Task: estimate the GGA-PBE result for Sn3WSe3Te5 (space group #156) (remark: doubtful: it includes the strain energy of another functional's geometry).
Answer: formation energy per atom 0.01 eV atom⁻¹